Computed values

formula  case  method  remark  result
clean (110) surface of RuAl  Cl atom (bonded to Si) of intact adsorbed SiMeCl3, adsorbate coverage of 1.00 per nm²  r2SCAN ΔSCF on r2SCAN+rVV10 geometries  not checked against measurements; at best metastable, as a reacted form is lower; the hole is probably overscreened in this small cell; a charge-transfer final state, so the main line may lie higher  core-level Cl 2p3/2 binding-energy shift (relative to Cl bonded to Si in gaseous SiMeCl3, after adding the adsorbate-free surface's work function) -0.73 eV; final-state (screening) part of the Cl 2p3/2 shift (relative to Cl bonded to Si in gaseous SiMeCl3, after adding the adsorbate-free surface's work function) -1.70 eV
fluorinated wurtzite ZnO(10-10), with 11.9 F per nm²  Cl atom (in Cl3Hf; bonded to Hf) of reacted HfCl4 (split into Cl3Hf (on F, O and Zn) and Cl (on Zn)), coverage 0.75 per nm²  HSE06 ΔSCF on r2SCAN+rVV10 geometries  not checked against measurements; the surface is metastable, as it has a lower form; other products may be lower  Cl 2p3/2 binding energy shift relative to Cl bonded to Hf in gas-phase HfCl₄ -0.91 eV
clean (110) surface of NiAl  Cl atom (bonded to W) of intact adsorbed WCl5, adsorbate coverage of 1.08 per nm²  RPBE ΔSCF on r2SCAN+rVV10 geometries  not checked against measurements; a charge-transfer final state, so the main line may lie higher  Cl 2p3/2 core-electron binding energy shift (ΔCEBE) relative to Cl bound to H in an isolated HCl molecule once the adsorbate-free substrate's work function is added -5.59 eV
a-SiO₂ functionalized with OH at 4.1 groups/nm²  Cl atom (in Cl2Si; bonded to Si; one of 2 alike) of the adsorbed product of the step O-H* + O-SiCl3* → (O)2SiCl2* + HCl (earlier: SiCl4 binds at O-H and loses Cl as HCl), adsorbate coverage of 0.69 per nm²  PBEsol ΔSCF on r2SCAN+rVV10 geometries  not checked against measurements; one small patch, and a learned potential made the glass; the surface is metastable, as it has a lower form; the product may have lower forms  Cl 2p3/2 binding energy shift relative to Cl bonded to Si in gas-phase SiCl₄ -0.60 eV
clean Rh(111)  Cl atom (in Cl3Si; bonded to Si, and to Rh of the surface; one of 2 alike) of reacted SiCl4 (split into Cl3Si (on Rh) and Cl (on Rh)), adsorbate coverage of 1.01 per nm²  PBEsol ΔSCF on r2SCAN+rVV10 geometries  not checked against measurements; other products may be lower  Cl 2p3/2 core-electron binding energy shift (ΔCEBE) relative to Cl bound to Si in an isolated SiCl₄ molecule once the adsorbate-free substrate's work function is added -2.34 eV
bare NiSi(010), in the setting Pnma, whose b is the shortest axis  Cl atom (in AlCl2; bonded to Al, and to Ni of the surface) of reacted AlMeCl2 (split into AlCl2 (on Ni and Si) and CH3 (on Si)), coverage 0.89 per nm²  PBEsol ΔSCF on r2SCAN+rVV10 geometries  not checked against measurements; the thin slab distorts; the surface is metastable, as it has a lower form; other products may be lower  core-level Cl 2p3/2 binding-energy shift (relative to Cl bonded to Al in gaseous AlMeCl2, after adding the adsorbate-free surface's work function) -2.58 eV
clean β-Si₃N₄(0001) surface  Cl atom (in BCl2; bonded to B) of reacted BCl3 (split into BCl2 (on N and Si) and Cl (on Si)), adsorbate coverage of 0.67 per nm²  r2SCAN ΔSCF on r2SCAN+rVV10 geometries  not checked against measurements; the surface is metastable, as it has a lower form; other products may be lower  Cl 2p3/2 binding energy shift relative to Cl bonded to B in gas-phase BCl₃ -0.56 eV; initial-state component of the Cl 2p3/2 binding energy shift with respect to Cl bound to B in gaseous BCl₃ 0.83 eV; Cl 2p3/2 BE shift due to final-state effects, referenced to Cl bound to B in BCl₃ vapor -1.39 eV
Ru(0001), with a quarter layer of O in hcp hollows (2×2)  Cl atom (bonded to Si) of intact adsorbed SiH2Cl2, coverage 0.99 per nm²  PBEsol ΔSCF on r2SCAN+rVV10 geometries  not checked against measurements; at best metastable, as a reacted form is lower; the hole is probably overscreened in this small cell; a charge-transfer final state, so the main line may lie higher  Cl 2p3/2 core-electron binding energy shift (ΔCEBE) relative to Cl bound to Si in an isolated SiH₂Cl₂ molecule once the adsorbate-free substrate's work function is added -1.15 eV
AlN(0001) with 75% F coverage relative to the top-layer Al sites  Cl atom (bonded to Hf; one of 2 alike) of intact adsorbed HfCl4, adsorbate coverage of 1.00 per nm²  PBEsol ΔSCF on r2SCAN+rVV10 geometries  not checked against measurements; the slab has an unscreened polarization field; a bond of the surface opens  Cl 2p3/2 binding energy shift relative to Cl bonded to Hf in gas-phase HfCl₄ -1.28 eV
dimerized Si(100) (2×1) with a monolayer of H, one on each dimer atom  Cl atom (bonded to Si of the surface) of the adsorbed product of the step Si-H* + MoCl5 → Si-Cl* + MoHCl4, adsorbate coverage of 0.85 per nm²  PBEsol ΔSCF on r2SCAN+rVV10 geometries  not checked against measurements; the product may have lower forms  Cl 2p3/2 binding energy shift relative to Cl bonded to H in gas-phase HCl -3.62 eV
bare amorphous InGaZnO4  Cl atom (bonded to Ta; Cl-Ta 2.26 Å; one of 2 alike) of intact adsorbed TaCl5, coverage 0.86 per nm²  HSE06 ΔSCF on r2SCAN+rVV10 geometries  not checked against measurements; one small patch, and a learned potential made the glass; partly dissociated, with a bond stretched by over 18%; a bond of the surface opens  ΔBE(Cl 2p3/2) vs. Cl bonded to Ta at 2.27 Å in TaCl₅(g) -0.88 eV
amorphous Al2O3 with 7.2 F per nm²  Cl atom (bonded to Ti, and to Al of the surface; Cl-Ti 2.37 Å, Cl-surface Al 2.51 Å) of intact adsorbed TiCl4, coverage 0.90 per nm²  r2SCAN ΔSCF on r2SCAN+rVV10 geometries  not checked against measurements; one small patch, and a learned potential made the glass; the surface is metastable, as it has a lower form; partly dissociated, with a bond stretched by over 18%; a bond of the surface opens  Cl 2p3/2 binding energy shift relative to Cl bonded to Ti in gas-phase TiCl₄ -0.92 eV; initial-state component of the Cl 2p3/2 binding energy shift with respect to Cl bound to Ti in gaseous TiCl₄ -0.11 eV; Cl 2p3/2 BE shift due to final-state effects, referenced to Cl bound to Ti in TiCl₄ vapor -0.81 eV
clean W(110)  Cl atom (in ClMoO2; bonded to Mo, and to W of the surface) of reacted MoO2Cl2 (split into ClMoO2 (on W) and Cl (on W)), adsorbate coverage of 0.88 per nm²  PBEsol ΔSCF on r2SCAN+rVV10 geometries  not checked against measurements; other products may be lower  Cl 2p3/2 core-electron binding energy shift (ΔCEBE) relative to Cl bound to Mo in an isolated MoO₂Cl₂ molecule once the adsorbate-free substrate's work function is added -2.71 eV
bare monoclinic-phase HfO₂ (001) substrate  Cl atom (in BCl2; bonded to B, and to Hf of the surface) of reacted BCl3 (split into BCl2 (on Hf and O) and Cl (on Hf)), adsorbate coverage of 0.95 per nm²  HSE06 ΔSCF on r2SCAN+rVV10 geometries  not checked against measurements; the surface is metastable, as it has a lower form; other products may be lower  Cl 2p3/2 binding energy shift relative to Cl bonded to B in gas-phase BCl₃ -1.66 eV
Ge(100)-p(2×2) (clean, buckled dimers)  Cl atom (bonded to Ge of the surface) of the adsorbed product of the step MoO2Cl2 → MoO2Cl* + Cl*, adsorbate coverage of 0.78 per nm²  HSE06 ΔSCF on r2SCAN+rVV10 geometries  not checked against measurements; the product may have lower forms  Cl 2p3/2 binding energy shift relative to Cl bonded to Mo in gas-phase MoO₂Cl₂ -3.62 eV
Mo(110), with half a layer of O in threefold hollows (2×1)  Cl atom (bonded to 3 Mo of the surface) of reacted SiMe3Cl (split into C3H9Si (on O) and Cl (on Mo)), coverage 0.89 per nm²  RPBE ΔSCF on r2SCAN+rVV10 geometries  not checked against measurements; other products may be lower  core-level Cl 2p3/2 binding-energy shift (relative to Cl bonded to Si in gaseous SiMe3Cl, after adding the adsorbate-free surface's work function) -1.36 eV
bare InP(110)  Cl atom (bonded to In of the surface) of reacted HCl (split into Cl (on In) and H (on P)), coverage 0.68 per nm²  PBEsol ΔSCF on r2SCAN+rVV10 geometries  not checked against measurements; other products may be lower  Cl 2p3/2 binding energy shift relative to Cl bonded to H in gas-phase HCl -4.95 eV
clean CoSi₂(111) surface with Si–Co–Si trilayer termination  Cl atom (bonded to Si and Co of the surface) of reacted Si2Cl6 (split into Cl5Si2 (on Co) and Cl (on Co and Si)), adsorbate coverage of 0.91 per nm²  r2SCAN ΔSCF on r2SCAN+rVV10 geometries  not checked against measurements; other products may be lower  Cl 2p3/2 core-electron binding energy shift (ΔCEBE) relative to Cl bound to Si in an isolated Si₂Cl₆ molecule once the adsorbate-free substrate's work function is added -2.44 eV; Cl 2p3/2 initial-state shift vs. Si-bound Cl in Si₂Cl₆(g), adsorbate-free surface work function added 0.45 eV; Cl 2p3/2 final-state shift (screening part only) vs. Si-bonded Cl in Si₂Cl₆(g), after adding the adsorbate-free surface work function -2.89 eV
clean Cu(111)  Cl atom (in C2H6ClSi; bonded to Si, and to Cu of the surface) of reacted SiMe2Cl2 (split into C2H6ClSi (on Cu) and Cl (on Cu)), adsorbate coverage of 1.14 per nm²  RPBE ΔSCF on r2SCAN+rVV10 geometries  not checked against measurements; other products may be lower  core-level Cl 2p3/2 binding-energy shift (relative to Cl bonded to Si in gaseous SiMe2Cl2, after adding the adsorbate-free surface's work function) -2.23 eV
clean (100) surface of TiN  Cl atom (bonded to Al, and to Ti of the surface) of intact adsorbed AlMe2Cl, adsorbate coverage of 0.86 per nm²  r2SCAN ΔSCF on r2SCAN+rVV10 geometries  not checked against measurements; the hole is probably overscreened in this small cell  core-level Cl 2p3/2 binding-energy shift (relative to Cl bonded to Al in gaseous AlMe2Cl, after adding the adsorbate-free surface's work function) -2.61 eV; final-state (screening) part of the Cl 2p3/2 shift (relative to Cl bonded to Al in gaseous AlMe2Cl, after adding the adsorbate-free surface's work function) -2.18 eV
Ir(111), with a quarter layer of O in fcc hollows (2×2)  Cl atom (bonded to Ir of the surface) of reacted SiH2Cl2 (split into ClHSi (on Ir and O), OH (with O from the slab, with no bond to the surface) and Cl (on Ir)), coverage 0.98 per nm²  r2SCAN ΔSCF on r2SCAN+rVV10 geometries  not checked against measurements; other products may be lower  Cl 2p3/2 core-electron binding energy shift (ΔCEBE) relative to Cl bound to Si in an isolated SiH₂Cl₂ molecule once the adsorbate-free substrate's work function is added -3.59 eV; Cl 2p3/2 initial-state shift vs. Si-bound Cl in SiH₂Cl₂(g), adsorbate-free surface work function added -0.23 eV; Cl 2p3/2 final-state shift (screening part only) vs. Si-bonded Cl in SiH₂Cl₂(g), after adding the adsorbate-free surface work function -3.36 eV
bare monoclinic-phase ZrO₂ (-111) substrate  Cl atom (bonded to 2 Zr of the surface) of reacted Cl2 (split into Cl (on O) and Cl (on Zr)), adsorbate coverage of 0.75 per nm²  HSE06 ΔSCF on r2SCAN+rVV10 geometries  not checked against measurements; other products may be lower  Cl 2p3/2 CLS vs. Cl-bonded Cl in gas-phase Cl₂ -4.64 eV